{"formula": "Ba2Hf2Se3Te3", "sg": "P-6m2, No. 187", "case": "at p = 2 GPa", "xc": "PBEsol", "volume [Å3/atom]": 28.9}